rev-vdW-DF2 predicts that CH3CH(CH)NCH on the mixed aluminum/cobalt-terminated CoAl (110) surface has a minimum bond length from adsorbed-species carbon to surface cobalt of 1.91 Å, a minimum bond length from adsorbed-species nitrogen to surface aluminum of 1.88 Å, a minimum bond length from adsorbed-species nitrogen to surface cobalt of 1.99 Å, a minimum bond length from adsorbed-species carbon to surface aluminum of 2.14 Å, a d_max(C-N) within the adsorbate of 1.48 Å and a maximum C-C bond length within the adsorbate of 1.55 Å.
rev-vdW-DF2 gives the CHCCHC/Co(0001) adsorption system a minimum bond length from adsorbed-species carbon to surface cobalt of 1.85 Å, a maximum C-C bond length within the adsorbate of 1.44 Å and a d_C–H of the adsorbed species of 1.10 Å.